DFT results

At the detailed balance with unit sticking on rev-vdW-DF2 level, adsorbed SiH(CH3)3 on Mo(110) (remark: this method missed its lab check on binding energies; some starts fell apart, so it may be short-lived) shows a log10 of the desorption rate constant in s⁻¹ at 200 °C of 11.4, a log10 of the desorption rate constant in s⁻¹ at 300 °C of 12.1 and a log10 of the desorption rate constant in s⁻¹ at 400 °C of 12.6.
At the detailed balance with unit sticking on r2SCAN+rVV10//rev-vdW-DF2 level, SiBr3Cl(ads) on Si-terminated MoSi2(112), tetragonal phase (remark: the same calculation in rev-vdW-DF2 missed its lab check on binding energies) shows a log10 of the desorption rate constant in s⁻¹ at 200 °C of 11.8, a log10 of the desorption rate constant in s⁻¹ at 300 °C of 12.6 and a log10 of the desorption rate constant in s⁻¹ at 400 °C of 13.1.
At the detailed balance with unit sticking on r2SCAN+rVV10//rev-vdW-DF2 level, adsorbed C2H6 on Ru(10-15) (remark: the same calculation in rev-vdW-DF2 missed its lab check on binding energies) shows a log10 of the desorption rate constant in s⁻¹ at 200 °C of 7.9, a log10 of the desorption rate constant in s⁻¹ at 300 °C of 9.0 and a log10 of the desorption rate constant in s⁻¹ at 400 °C of 9.8.